With rev-vdW-DF2, we obtain for PbGe₂SnTe₅ (P3m1, no. 156) a volume of 30.3 Å³/atom.